At the r2SCAN level, orthorhombic HgZn(AsO4)(OH) (space group No. 62) shows a distance to the next valence band of 0.00 eV.

According to r2SCAN, monoclinic Na3LiHf2Se6 (space group No. 12) has a distance to the next valence band of 0.00 eV.